{"formula": "K2Hg2NiBr8", "sg": "P-1", "xc": "r²SCAN+U+rVV10 shifted to the HSE06 gap", "refractive index at 13° from [001] at a wavelength of 589 nm": 1.94, "n (λ = 589 nm, E at 54° to b)": 1.97, "n (λ = 589 nm, E at 40° to a)": 2.27}